DFT results

We ran r²SCAN with the RPA's correction on a neutral oxygen-site vacancy (VO) in Cu2InO4 (I4_1/a, No. 88) and found that its RPA-corrected oxygen vacancy formation energy is 1.84 eV.